Simulation summary

rev-vdW-DF2 predicts that the reaction cyclo[C(CH2CH3)CH2CH2CHCH]* → EtCpH* + H* on Al/Co-terminated CoAl(110) (EtCpH: 1-ethylcyclopentadiene) (remark: not checked against measurements) has a ΔE_rxn (species adsorbed separately) of -0.67 eV.
rev-vdW-DF2 gives the reaction Ru(Me-amd)2(CO)2* + O* → Ru(Me-amd)2(CO)* + CO2* on Ru(10-11) (Me-amd: N,N'-dimethylacetamidinate) (remark: this method puts whole depositions too far uphill) a ΔE_rxn (species adsorbed separately) of 0.34 eV.
r2SCAN+rVV10//rev-vdW-DF2 predicts that NH₂N* dissociation to NHN* + H* at the (211) surface of rhodium (remark: not checked against measurements; the slab's lower magnetic state isn't used) has a ΔE_rxn (species adsorbed separately) of -0.75 eV.
r2SCAN+rVV10//rev-vdW-DF2 gives CH₃C(CH₂)CH₃* dissociation to CH₃C(CH₂)CH₂* + H* at the (111) surface of molybdenum (remark: not checked against measurements) a ΔE_rxn (species adsorbed separately) of -0.46 eV.
rev-vdW-DF2 gives the reaction Al(N(CH3)2)(dmap)* → Al(dmap)* + N(CH3)2* on Al-terminated θ-CuAl2(001) (dmap: 1-dimethylamino-2-propoxide) (remark: this method puts whole depositions too far uphill) a ΔE_rxn (species adsorbed separately) of 0.27 eV.
optB88-vdW//rev-vdW-DF2 predicts that the reaction MoCl₄* + SiCl₃* → MoCl₃* + SiCl₄* on the Si-terminated Mo₃Si(110) surface (remark: this method puts whole depositions too far uphill) has a ΔE_rxn (species adsorbed separately) of 0.74 eV.
r2SCAN+rVV10//rev-vdW-DF2 predicts that the reaction Ta(NH3)I3* → Ta(NH2)I3* + H* on N-terminated ε-TaN(10-11) (remark: this method puts whole depositions too far uphill) has a ΔE_rxn (species adsorbed separately) of -1.25 eV.
optB88-vdW//rev-vdW-DF2 predicts that the reaction NH3* → NH2* + H* on N/Ti-terminated TiN(100) (remark: not checked against measurements) has a ΔE_rxn (species adsorbed separately) of 0.64 eV.
optB88-vdW//r2SCAN+rVV10 predicts that the reaction HfCp2Me2 → Hf(C5H5)2Me* + Me* (HfCp2Me2 = bis(cyclopentadienyl)dimethylhafnium) at a full inhibitor layer of acetylacetone (enol) (bound by Hacac → C5H7O2* + ½ H2; 2.7 per nm²) on bare W(110) (1.48 nm² cell) (remark: not checked against measurements; a product has no bond to the surface, and might desorb; other bonds change too; the inhibitors move aside, over an unknown barrier) has a reaction energy from the separated reactants to the adsorbed products of 0.14 eV.
r2SCAN+rVV10//rev-vdW-DF2 gives the reaction Al(CH3)2* → Al(CH3)* + CH3* on Al/Ni-terminated NiAl(110) precovered with 6.4 CH per nm² (cell cross-section 0.94 nm^2) (remark: this method puts whole depositions too far uphill; the layer rearranges into a lower form than its reference; the layer has a lower arrangement that the search missed) a ΔE_rxn (species adsorbed separately) of 0.06 eV.
rev-vdW-DF2//r2SCAN+rVV10 predicts that the reaction O-H* + GeH4 → O-GeH3* + H2 on dehydrated a-SiO₂ (1.4 free OH nm⁻², strained and exposed Si) (simulation cell cross-section 1.45 nm²) (remark: not checked against measurements; one patch of a glass that a learned potential made; the slab has a lower form) has a reaction energy from the separated reactants to the adsorbed products of -0.35 eV, an E(separated products) − E(separated reactants) of -0.31 eV and an energy of desorption of the volatile product of 0.04 eV.
r2SCAN+rVV10 predicts that the reaction MoCl5 → MoCl4* + Cl* at a full inhibitor layer of aniline (bound by aniline + OH* → C6H6N* + H2O; 2.3 per nm²) on m-ZrO₂(1̄11) hydroxylated with 4.5 bridging OH nm⁻² (simulation cell cross-section 1.33 nm²) (remark: not checked against measurements; other bonds change too) has a reaction energy from the separated reactants to the adsorbed products of -1.84 eV.
r2SCAN+rVV10//rev-vdW-DF2 predicts that the reaction CHCHCHCCH* → CHCHCHC* + CH* on Si-terminated CoSi2(111) (remark: not checked against measurements) has a ΔE_rxn (species adsorbed separately) of 1.46 eV.
r2SCAN on r2SCAN+rVV10 geometries gives the reaction Al-O + H2O → Al-OH + H-O of one molecule with one Al-O bond in Al₂O₃ in non-crystalline form (one 1.83 Å bond screened for low saddle-point and product energies, nearest neighbours 5 O for the attacked Al and 3 Al for the leaving O, whose remaining bonds lie 118° and 148° from this one) (remark: the same calculation in r2SCAN+rVV10 missed its lab check on reaction energies; a learned potential made the glass; other bonds change too; the search is unsure in glasses with a metal; includes a lasting rearrangement of the glass) a product-state energy with the free molecule plus empty glass as the zero of energy (negative = more stable) of -0.72 eV.
HSE06-D3(BJ)//r2SCAN+rVV10 with a CCSD(T) cluster correction gives the reaction GeCl2(g) → GeCl2* (addition to dangling bonds; the Ge atom bridges the two sites) at two bonded surface atoms (bare Si and bare Si) on otherwise hydrogen-covered silicon (110) surface (periodic surface cell, 1.25 nm²) (remark: not checked against measurements) an overall reaction energy, from the separated reactants to the product of -1.41 eV.
r2SCAN+rVV10//rev-vdW-DF2 predicts that the reaction CH3CH2CH* → CH3CH2C* + H* on Ir(211) (remark: not checked against measurements) has a ΔE_rxn (species adsorbed separately) of -0.70 eV.
r2SCAN+rVV10 gives the reaction O-H* + TiCl4 → O-TiCl3* + HCl on amorphous HfO2 with 6.7 OH per nm² (1.19 nm² cell) (remark: not checked against measurements; one patch of a glass that a learned potential made) a reaction energy from the separated reactants to the adsorbed products of -1.71 eV, an E(separated products) − E(separated reactants) of -1.43 eV and an energy of desorption of the volatile product of 0.29 eV.
RPBE//rev-vdW-DF2 predicts that Al(CH₃)₂* dissociation into Al(CH₃)* and CH₃* on the Al/Ir-terminated IrAl(110) surface (remark: this method puts whole depositions too far uphill) has a ΔE_rxn (species adsorbed separately) of -0.46 eV.
RPBE//rev-vdW-DF2 predicts that the reaction Ru(chd)(CO)* → Ru(chd)* + CO* on Ru/Si-terminated CsCl-type RuSi(110) (chd: 1,3-cyclohexadiene) (remark: this method puts whole depositions too far uphill) has a ΔE_rxn (species adsorbed separately) of 0.01 eV.
r2SCAN+rVV10//rev-vdW-DF2 predicts that the reaction Ni(tmeda)Cl* → Ni(tmeda)* + Cl* on Ni/Si-terminated NiSi(111) (tmeda: tetramethylethylenediamine) (remark: this method puts whole depositions too far uphill) has a ΔE_rxn (species adsorbed separately) of -0.85 eV.
r2SCAN+rVV10//rev-vdW-DF2 predicts that SiCH₃* + H* → CH₄* + Si* on Cu(111) (remark: not checked against measurements) has a ΔE_rxn (species adsorbed separately) of 0.62 eV.
optB88-vdW//rev-vdW-DF2 gives the reaction MoO(NH3)Cl4* → MoO(HCl)(NH2)Cl3* on Mo/N-terminated β-Mo2N(001) (remark: this method puts whole depositions too far uphill) a ΔE_rxn (species adsorbed separately) of 1.85 eV.
RPBE//rev-vdW-DF2 gives the conversion of Al(C₂H₅)* + H* to Al* + C₂H₆* over RuAl(100) with Al termination (remark: this method puts whole depositions too far uphill) a ΔE_rxn (species adsorbed separately) of -0.53 eV.
optB88-vdW//rev-vdW-DF2 gives the dissociation of SiClF₃* into SiF₃* and Cl* on Si-terminated hexagonal MoSi₂(101̄1) (remark: not checked against measurements) a ΔE_rxn (species adsorbed separately) of -0.76 eV.